compound; symmetry; case; theory; remark; result
a single Sb adatom on TiN(111), with a full layer of NH in the places of the next N; -; unreacted with the surface; r²SCAN+rVV10; "this method missed its lab check; an idealized termination"; adatom binding energy Eb, free-atom reference (positive = bound) 0.37 eV
gaseous NiO2; -; name: nickel dioxide; r²SCAN-D4//ωB97X-D3(BJ); a ground state's spin is unsure; adiabatic ionization potential 10.45 eV
the reaction Al(CH3CH(CH2)CH3)Br2* → AlBr2* + CH3CH(CH2)CH3* on Al-terminated γ-TiAl(110); -; -; RPBE//rev-vdW-DF2; the saddle has no imaginary mode on a rigid slab; "activation energy (Ea) relative to the adsorbed reactant state 0.36 eV; transition-state energy relative to the gas-phase reactant -0.46 eV"
baddeleyite-type HfO2; -; Fe_Hf, charge 0, spin 2, about C1 symmetry, nucleus: Fe with 6 O at 1.82 to 2.26 Å, part of the defect and with the most spin; DD-PBE0 on HSE06 geometries; the ground state is unsure; net unpaired spin inside the atomic Voronoi polyhedron 3.717 electrons
amorphous TiO2 film surface with an areal OH density of 4.1/nm²; -; "H2O adsorbed on a full inhibitor layer of 3-hexyne (bound by hexyne + H* → C6H11*; 2.7 per nm²), in-plane cell area 1.46 nm²"; transition-state theory on optB88-vdW//r²SCAN+rVV10; "r2SCAN+rVV10 missed its lab check on layers' densities and losses; one patch of a glass that a learned potential made"; "Arrhenius Ea for molecular desorption at 250 °C 0.69 eV; lg(k_des/s⁻¹), molecular desorption, T = 150 °C 8.1; lg(k_des/s⁻¹), molecular desorption, T = 250 °C 9.6; lg(k_des/s⁻¹), molecular desorption, T = 350 °C 10.7; lg(k_des/s⁻¹), molecular desorption, T = 450 °C 11.4"
amorphous SiO2 film surface with an areal OH density of 4.1/nm²; -; "H2 adsorbed on a full inhibitor layer of methanesulfonic acid (bound by MeSO3H + OH* → CH3SO3* + H2O; 3.4 per nm²), in-plane cell area 1.45 nm²"; r²SCAN+rVV10; "one patch of a glass that a learned potential made; the slab has a lower form"; "Δμ per cell on adsorption (positive for positive end outward) 0.01 e Å; vibrational zero-point term in the adsorption energy 0.06 eV; entropy change on adsorption (harmonic approximation, 250 °C, 1 bar) -73 J/(mol K)"
Ce-doped monoclinic HfO2 (P21/c) with 3.12% of cation sites substituted; -; zero pressure, one Hf31CeO64 SQS; HSE06 on r²SCAN+rVV10 geometries; not checked against measurements; calculated electronic band gap (counting any defect levels) 4.10 eV
InGaZnO4 (amorphous, low density, 5.24 g/cm³); -; "Ga atom (neighbours O at 1.84, 1.88 and 1.88 Å; H at 1.63 Å; nearest metal In at 3.01 Å; 1.62 Å from the defect) at an O vacancy holding two H (charge +2; as one H on metal and a hydroxyl; the missing O was bonded to 1 In, 1 Ga and 1 Zn; nearest metals Ga at 1.6 Å, Zn at 2.0 Å, Zn at 3.0 Å, In at 3.0 Å and In at 3.6 Å)"; HSE06 ΔSCF on r²SCAN geometries; "not checked against measurements; a learned potential made the glass; without the cell's charged background, about 0.2 eV higher per unit of positive charge"; ΔEB(Ga 2p) with respect to the pristine-film Ga average 0.32 eV
Ba1 Pd5; P6/mmm; relaxed using the r2SCAN functional; r²SCAN + Boltzmann transport with a constant mean free path; not checked against measurements; "three-axis-averaged transverse orbital Δρ/ρ(0) at Bℓ = 100 T nm (ℓ the mean free path) 2.1 %; three-axis-averaged transverse orbital Δρ/ρ(0) at Bℓ = 1000 T nm (ℓ the mean free path) 43 %; three-axis-averaged longitudinal orbital magnetoresistance at Bλ = 100 T·nm 1.1 %; three-axis-averaged longitudinal orbital magnetoresistance at Bλ = 1000 T·nm 16 %"
aqueous cleavage of the Hf-O bond of Hf(OH)3-OAl(OH)2(H2O) (a cluster model of doped or mixed HfO2) by acid hydrolysis with H3O⁺; -; 3 additional explicit water molecules, 1 M etchant, hydrolysis; ωB97M-V/SMD//B3LYP-D4; "this method missed its lab check; the metal has fewer neighbors than in many solids, so may react far more easily than its film; the metal may hold too few waters; ωB97M-V's barriers on metals are below measured ones; forms with a further bridge, which can be much lower, were left out"; "Gibbs free energy barrier at 25 °C (largest rise from the reactants or any preceding minimum) 44.1 kJ mol⁻¹; per-bond log10 TST rate (rate in s⁻¹) for 1 M etchant at T = 25 °C 5.1"
p(2×1)-O/Mo(110) (0.5 ML, threefold hollow); -; "surface Mo atom (bonded to 2 O and 10 Mo, and to O and N of the adsorbate; 0.9 Å below the adsorbate-free surface's top heavy atom) beside intact adsorbed N2O, adsorption density 0.89 nm⁻²"; r²SCAN on r²SCAN+rVV10 geometries; at best metastable, as a reacted form is lower; "ground-state Bader charge of Mo 0.93 e; Mo Bader charge (core-hole state, incl. hole charge) 0.47 e"
amorphous InZnO_x (In/Zn = 1/1); -; "12 O atoms (those within 4 Å of the defect) at an O vacancy (charge +2; the missing O was bonded to 3 In and 1 Zn; nearest metals Zn at 2.1 Å, In at 2.4 Å, In at 2.6 Å, In at 2.7 Å and Zn at 2.8 Å)"; r2SCAN meta-GGA; "not checked against measurements; a learned potential made the glass; without the cell's charged background, about 0.2 eV higher per unit of positive charge"; mean O 1s ΔBE (initial state, same atoms, defective minus defect-free) 0.18 eV
the reaction AlH(N(CH3)3)* → AlH* + N(CH3)3* on Al-terminated RuAl(100); -; -; optB88-vdW//rev-vdW-DF2; "the same calculation in rev-vdW-DF2 missed its lab check; no saddle was found on the path"; forward barrier on the proposed reaction coordinate, measured from the adsorbed reactant 0.21 eV
amorphous Ga-Zn oxide (Ga:Zn = 5:1); -; "Ga atom (bonded to 4 O; 3.87 Å from the defect) (the higher in coupling of 2 such) at an O vacancy holding one H (charge -1; as H on metal; the missing O was bonded to 3 Ga; nearest metals Ga at 1.6 Å, Ga at 1.8 Å, Ga at 2.1 Å, Ga at 3.4 Å and Ga at 3.4 Å)"; r2SCAN meta-GGA; "such values missed their lab check; a learned potential made the glass; metals trap two of the electrons, and in HSE06 such forms are almost never as stable as charge +1"; "⁷¹Ga quadrupole coupling C_Q (eQV_zz/h) 13.3 MHz; electric field gradient asymmetry parameter 0.38"
atomic N on the Cl-terminated Si(111) surface, with every outermost Si atom capped by one Cl; -; 0.87/nm² coverage; rev-vdW-DF2//r²SCAN+rVV10; "not checked against measurements; a bond of the surface opens"; "E_slab+ads − E_slab − E_ads,free -4.27 eV; adsorption energy per half N2 molecule consumed, free N2 as reference 0.89 eV"
w-Al0.833Mg0.083Hf0.083N with a 180° domain wall on (10-10); -; zigzag-type IDB*, one random solid-solution snapshot, N = 216 sites; r²SCAN+rVV10; -; "lattice parameter a of a single domain 3.170 Å; c (single domain) 5.002 Å"
amorphous In-Ga-Zn oxide (In:Ga:Zn = 2:2:1); -; "Ga atom (bonded to 4 O; 2.67 Å from the defect) at interstitial H (charge -1; as H on metal; nearest metals Zn at 1.6 Å, In at 2.1 Å, Ga at 2.7 Å, In at 2.8 Å and In at 3.3 Å)"; r2SCAN meta-GGA; "such values missed their lab check; a learned potential made the glass; usually not the lowest form at this charge; includes a lasting rearrangement of the glass; the sign means little, as η is near 1"; "⁷¹Ga quadrupole coupling C_Q (eQV_zz/h) -28.8 MHz; electric field gradient asymmetry parameter 0.92"
polar Pca2₁ HfO2 containing Ca on 3.12% of cation sites together with compensating O-site vacancies on 1.56% of O sites; -; film orientation (111), biaxial strain +1%, alloy model: one Hf31CaO63 SQS, domain state: single, tensor axes: 1 = long axis, 3 = P direction from the fluorite reference; DFT-LDA; not checked against measurements; "second-order elastic constant C11 384 GPa; second-order elastic constant C22 395 GPa; second-order elastic constant C33 392 GPa; second-order elastic constant C23 132 GPa; second-order elastic constant C13 123 GPa; second-order elastic constant C12 152 GPa"
Hf3Al2; P42/mnm; -; rev-vdW-DF2; -; formation enthalpy at 298 K including harmonic vibrational contributions -0.322 eV atom⁻¹
bare Ru(0001); -; "reaction [C5H7O2]* + HfCp2Cl2 → Cl* + [C5H7O2]Hf(C5H5)2Cl* (HfCp2Cl2 = dichlorobis(cyclopentadienyl)hafnium) at a full inhibitor layer of acetylacetone (enol) (bound by Hacac → C5H7O2* + ½ H2; 2.5 per nm²), 1.57 nm² cell"; optB88-vdW//r²SCAN+rVV10; not checked against measurements; final-state energy with products adsorbed, relative to reactants at infinite separation -1.22 eV
Tl atom inserted into amorphous Pd78Cu6Si16; -; largest-void insertion with ionic relaxation, mean of the per-site values; RPBE on r²SCAN geometries; "the same calculation in r2SCAN missed its lab check; a learned potential made the glass; single hops understate the barrier to diffusion"; activation energy of the lowest-barrier elementary jump 0.90 eV
fragmentation of a free AuF molecule into the Au⁻ anion and atomic fluorine upon electron capture; -; -; B2GP-PLYP-D3(BJ)//ωB97X-D3(BJ); not checked against measurements; 0 K thermochemical threshold energy 0.77 eV
β-Si3N4; -; P_Si–P_Si center, lowest-energy configuration for each charge state; DD-r²SCAN; "the pair may not be bound; not checked against measurements"; "defect relaxation volume in charge state +2 at EF = E_VBM -5.8 Å3; relaxation volume of the defect with charge +2, electron chemical potential at the CBM -1.3 Å3; sensitivity of the defect formation energy to biaxial tensile strain in the (001) plane, charge state +2, electron chemical potential at the VBM 116 meV/%; strain sensitivity of the defect formation energy under [100] uniaxial tensile stress, signed minimum over orientations (q = +2, Fermi level at VBM) 23 meV/%; strain coefficient of the formation energy (tension positive) for uniaxial loading along [100] with free lateral relaxation, most positive over orientations, charge +2, Fermi level at EV 43 meV/%"
amorphous InZnO_x (In/Zn = 5/1); -; "Zn atom (neighbours O at 1.97, 1.97 and 2.03 Å; H at 1.65 Å; nearest metal In at 2.93 Å; 1.65 Å from the defect) at interstitial H (charge -1; as H on metal; nearest metals Zn at 1.6 Å, In at 1.9 Å, In at 2.9 Å, Zn at 3.1 Å and In at 3.5 Å)"; r²SCAN ΔSCF; "not checked against measurements; a learned potential made the glass; usually not the lowest form at this charge; without the cell's charged background, about 0.2 eV higher per unit of positive charge"; ΔEB(Zn 2p) with respect to the pristine-film Zn average 0.12 eV
tetragonal (P42/nmc) Hf0.5Zr0.5O2 doped with 9.38 at.% Si (cation basis); -; zero pressure, one Zr15Hf14Si3O64 SQS; r2SCAN meta-GGA; "not checked against measurements; the tetragonal cell is distorted, and is tetragonal only on average; the cell is held, and may deform if free"; direction-averaged optical permittivity 4.72
Sn atom inserted into amorphous Ta50N32O18; -; largest-void insertion with ionic relaxation, mean of the per-site values; r2SCAN meta-GGA; "this method missed its lab check; a learned potential made the glass; some hops end in hardly any well; single hops understate the barrier to diffusion"; "activation energy of the lowest-barrier elementary jump 1.82 eV; saddle-point energy of the lowest-barrier hop relative to bulk Sn 3.38 eV"
reactant complex of the gas-phase abstraction Pt(CH3)2(cod) + OH → Pt(CH2)(CH3)(cod) + H2O; -; "doublet; cod: 1,5-cyclooctadiene"; ωB97M-V//ωB97X-D3(BJ); not checked against measurements; ΔH(298 K) relative to separated reactants -89.1 kJ mol⁻¹
theta-Al2O3; C2/m; vacancy of Al next to a vacancy of O, charge +2, spin 3/2, on the Al site with 4 O at a mean 1.77 Å and the O site with 3 Al at a mean 1.83 Å, about Cs symmetry; HSE06 hybrid DFT; the ground state is unsure; "total spin-up minus spin-down population of the Al atoms -0.06 electrons; total spin-up minus spin-down population of the O atoms 3.06 electrons"
clean Ir(111) surface; -; etch step CF4(g) → CF3 (on 1 Ir) + F (on 1 Ir) (CF4 breaking its C-F bond), 1.02 nm² slab cell; r²SCAN+rVV10; not checked against measurements; "energy barrier from the adsorbed state 2.15 eV; transition-state energy relative to the separated reactants 1.89 eV; Ea,rev 2.19 eV; largest cumulative energy rise between any state and a later one on the reaction pathway 2.15 eV"
cubic BAs; F-43m; H on As's site, charge -1, 1 unpaired electron, H relaxed off the site, no free-carrier scattering, 1e20 defects/cm³; r²SCAN + T-matrix and Boltzmann transport; "this method missed its lab check on dopants that give free carriers; leaves out scattering by the defect's spin or reorientation"; "drop in κ_lat at T = 300 K 93 %; added lattice thermal resistivity Δ(1/κL) at 300 K 8.8 m K/kW"
amorphous In-Ga-Zn oxide (In:Ga:Zn = 1:2:1); -; "O atom (of a hydroxyl; neighbours Ga at 2.03 Å (which has 5 O), Ga at 2.05 Å (5 O), Zn at 2.22 Å (5 O); H at 0.981 Å; 0.98 Å from the defect) at interstitial H (charge +1; as a hydroxyl; nearest metals Ga at 2.4 Å, Ga at 2.4 Å, Zn at 2.4 Å, Ga at 2.7 Å and Zn at 2.9 Å)"; LAK with a full core hole on r²SCAN geometries; "such values missed their lab check; a learned potential made the glass"; "O K-edge absorption onset shift relative to the same atom without the defect 1.95 eV; O K-edge absorption centroid shift relative to the same atom without the defect 0.53 eV"
bare MgO(100); -; "etch step *Mg + *OH + HBr(g) → *Mg-Br + H2O(g) (HBr turning OH into H2O; once the site has reacted with 1 HBr), 1.41 nm² cell"; HSE06-D3(BJ)//r²SCAN+rVV10; -; position of the slab's lowest empty electronic level after the step and loss of any gaseous product (vacuum level set to zero) -2.50 eV